Computed values

* clean Cu(111) surface, one impact of a neutral 50 eV Ar atom, incident at 75° from the normal, on a line that passes 1.76 Å from Cu at the top and 1.16 Å from Cu at the top, slab at 0 K, depths below the host's highest atom, negative above it: r2SCAN molecular dynamics (remark: one trajectory, not a mean) kinetic energy of the impinging particle at a simulation time of 26 fs 49.75 eV, kinetic energy of the impinging particle at a simulation time of 30.1 fs 49.67 eV, kinetic energy of the impinging particle at a simulation time of 59.8 fs 47.48 eV, kinetic energy of the impinging particle at a simulation time of 67.6 fs 45.26 eV, kinetic energy of the impinging particle at a simulation time of 85.8 fs 47.14 eV, kinetic energy of the impinging particle at a simulation time of 115.8 fs 48.16 eV
* adsorbate-free amorphous InGaZnO$_{4}$, one impact of a neutral 15 eV Ar atom, incident along the normal, aimed at a point 0.1 Å from the middle of the widest gap between the top atoms, on a line that passes 1.13 Å from O 1.8 Å below the top and 1.83 Å from Zn 2.4 Å below the top, slab at 0 K, at the moment of the greatest force on the projectile: r2SCAN molecular dynamics (remark: the total energy wasn't well conserved; one trajectory, not a mean; a learned potential made the glass) projectile KE 9.92 eV
* α-cristobalite SiO$_{2}$(101) slab with 4.9 OCH$_{3}$ per nm² on its surface, one impact of a neutral 25 eV Ar atom, incident along the normal, on a line that passes 2.00 Å from H 1.9 Å above the top and 1.51 Å from H 0.6 Å above the top, slab at 0 K, at the moment of the greatest force on the projectile: r2SCAN molecular dynamics (remark: the total energy wasn't well conserved; one trajectory, not a mean) projectile KE 2.13 eV
* clean Si(100)-p(2×2) with buckled dimers, one impact of a neutral 50 eV Kr atom, incident along the normal, aimed at a point 0.1 Å from the highest Si atom, on a line that passes 0.10 Å from Si at the top and 1.82 Å from Si 1.4 Å below the top, slab at 0 K, depths below the host's highest atom, negative above it: r2SCAN molecular dynamics (remark: one trajectory, not a mean) kinetic energy of the impinging particle at a simulation time of 1.2 fs 49.99 eV, kinetic energy of the impinging particle at a simulation time of 7.3 fs 49.82 eV, kinetic energy of the impinging particle at a simulation time of 13.4 fs 48.90 eV, kinetic energy of the impinging particle at a simulation time of 19.5 fs 46.07 eV, kinetic energy of the impinging particle at a simulation time of 26.2 fs 30.83 eV, kinetic energy of the impinging particle at a simulation time of 27.6 fs 25.81 eV
* Ge(100)-(2×1) with Cl-saturated dimers (1 Cl on each dimer Ge), one impact of a neutral 50 eV Ar atom, incident along the normal, aimed at a point 0.1 Å from the middle of the widest gap between the top atoms, on a line that passes 0.09 Å from Ge 2.6 Å below the top and 1.91 Å from Ge 4.0 Å below the top, slab at 0 K, depths below the host's highest atom, negative above it: r2SCAN molecular dynamics (remark: one trajectory, not a mean) kinetic energy of the impinging particle at a simulation time of 26.1 fs 48.92 eV, kinetic energy of the impinging particle at a simulation time of 30.3 fs 46.41 eV, kinetic energy of the impinging particle at a simulation time of 41.2 fs 3.95 eV, kinetic energy of the impinging particle at a simulation time of 88.9 fs 4.39 eV, kinetic energy of the impinging particle at a simulation time of 131 fs 3.87 eV, kinetic energy of the impinging particle at a simulation time of 174.7 fs 4.15 eV
* bare TiN(100), one impact of a neutral 50 eV Ar atom, incident at 75° from the normal, on a line that passes 1.24 Å from N at the top and 1.97 Å from Ti 0.2 Å below the top, slab at 0 K, depths below the host's highest atom, negative above it: r2SCAN molecular dynamics (remark: one trajectory, not a mean) kinetic energy of the impinging particle at a simulation time of 25.9 fs 49.93 eV, kinetic energy of the impinging particle at a simulation time of 30.1 fs 49.87 eV, kinetic energy of the impinging particle at a simulation time of 59.6 fs 47.74 eV, kinetic energy of the impinging particle at a simulation time of 70 fs 43.80 eV, kinetic energy of the impinging particle at a simulation time of 86 fs 43.11 eV, kinetic energy of the impinging particle at a simulation time of 121.9 fs 43.78 eV
* p(2×1)-O/Mo(110) with O at 0.5 ML in 3-fold hollow sites, one impact of a neutral 35 eV Ar atom, incident along the normal, aimed at a point 0.1 Å from the highest Mo atom, on a line that passes 1.77 Å from O 1.1 Å above the top and 1.78 Å from O 1.1 Å above the top, slab at 0 K, depths below the host's highest atom, negative above it: r2SCAN molecular dynamics (remark: one trajectory, not a mean) kinetic energy of the impinging particle at a simulation time of 1 fs 35.03 eV, kinetic energy of the impinging particle at a simulation time of 6 fs 34.92 eV, kinetic energy of the impinging particle at a simulation time of 11 fs 34.29 eV, kinetic energy of the impinging particle at a simulation time of 16 fs 31.54 eV, kinetic energy of the impinging particle at a simulation time of 22.4 fs 15.40 eV, kinetic energy of the impinging particle at a simulation time of 24.7 fs 5.62 eV
* bare (0001) surface of β-Si$_{3}$N$_{4}$ in a reconstructed form, one impact of a neutral 25 eV Ar atom, incident along the normal, aimed at a point 0.1 Å from the middle of the widest gap between the top atoms, on a line that passes 0.24 Å from N 1.7 Å below the top and 1.54 Å from Si 1.9 Å below the top, slab at 0 K, depths below the host's highest atom, negative above it: r2SCAN molecular dynamics (remark: one trajectory, not a mean) kinetic energy of the impinging particle at a simulation time of 1.2 fs 25.02 eV, kinetic energy of the impinging particle at a simulation time of 7.1 fs 24.70 eV, kinetic energy of the impinging particle at a simulation time of 13.1 fs 22.30 eV, kinetic energy of the impinging particle at a simulation time of 20 fs 12.19 eV, kinetic energy of the impinging particle at a simulation time of 21.6 fs 9.44 eV, kinetic energy of the impinging particle at a simulation time of 34.4 fs 1.13 eV